DFT results

r2SCAN run on CaNi7O12 in Im-3, no. 204 finished: ρ = 5.93 g/cm3, E_hull (compound itself excluded from the hull) = 42 meV per atom, cohesive energy = 4.69 eV/atom, electronic density of states at the Fermi level N(E_F) = 0.13 per eV per atom
r2SCAN run on Sc2V4O9 in P-3c1, no. 165 finished: ρ = 4.58 g/cm3, E_hull (compound itself excluded from the hull) = 42 meV per atom, cohesive energy = 6.50 eV/atom
r2SCAN run on Mg3HgO4 in Cm finished: ρ = 5.33 g/cm3, E_hull (compound itself excluded from the hull) = 165 meV per atom, cohesive energy = 4.29 eV/atom
rev-vdW-DF2 run on titanium(III) oxybromide (TiOBr) in Pmmn, no. 59 finished: ρ = 4.43 g/cm3, E_hull (compound itself excluded from the hull) = 35 meV per atom, electronic density of states at the Fermi level N(E_F) = 0.61 per eV per atom; vs experimental value: density 4.24 g/cm³ (orthorhombic, X-ray diffraction)